First-principles data

Task: estimate the LDA result for In2NAs [P-4m2].
Answer: modulus of rigidity (Hill average) 26.92 GPa, isotropic Young's modulus in the Voigt–Reuss–Hill (VRH) scheme 73.26 GPa, elastic modulus C11 119.4 GPa, elastic modulus C12 71.00 GPa, elastic modulus C13 74.61 GPa and elastic modulus C33 109.8 GPa

Task: estimate the PBE result for DyRuSi [Pnma].
Answer: magnetic moment 1.65 μB/atom

Task: estimate the rev-vdW-DF2 result for TaWSe3Te [P3m1] (uniaxial strain ε = +1% along [1-100]).
Answer: atomic volume 22.7 A^3/atom

Task: estimate the PBE result for ScAuGe [P4222].
Answer: enthalpy of formation -0.32 eV/atom

Task: estimate the PET-OMAD-S (machine-learned potential) result for Al2NP [P3m1].
Answer: frequency of the lowest Γ-point optical mode (negative values denote imaginary frequencies) 146.2 cm^-1

Q: What does LDA give for Janus SnSSe [P3m1]?
A: The elastic modulus C13 is 25.86 GPa, the elastic modulus C33 is 39.85 GPa, the elastic modulus C44 is 14.80 GPa and the ν_H is 0.269.

Task: estimate the SevenNet-l3i5 (machine-learned potential) result for PbCdSe2 [R-3m].
Answer: frequency of the lowest Γ-point optical mode (negative values denote imaginary frequencies) 42.80 cm^-1

Task: estimate the GW (G0W0 from PBE) result for indium niobate [P-4m2] (under an applied pressure of 4 GPa).
Answer: computed electronic band gap 3.04 eV

Q: What does LDA give for InGaS3 [Cm] (under biaxial strain of -0.75% in the (010) plane)?
A: The hole effective mass m_h* harmonically averaged over directions is 0.839 m_0, the energy relative to the unstrained structure is 1.069 meV per atom and the direction-averaged in-plane stress σ_ip (positive for tension) is -1.020 GPa.

Task: estimate the rev-vdW-DF2 result for MoSTe [P3m1] (under biaxial strain of +1% in the (0001) plane).
Answer: a-axis lattice constant 3.391 angstrom, c lattice constant 26.29 angstrom, D_calc 6.483 g cm⁻³, ⟨d_NN⟩ 2.563 angstrom, smallest first-neighbour distance of sulfur 2.437 angstrom and longest S bond length in the first coordination shell 2.464 angstrom

Q: What does PBE give for AlB2-type lutetium disilicide ((0001)-plane biaxial strain: +1.5%, cell clamped out of plane)?
A: The ⟨d_NN⟩ is 2.619 angstrom, the smallest first-neighbour distance of lutetium is 3.056 angstrom and the longest Lu bond length in the first coordination shell is 3.056 angstrom.

Task: estimate the PBE result for CsAlSiO4 [P63] (remark: doubtful).
Answer: hole effective mass m_h* harmonically averaged over directions 1.764 m_0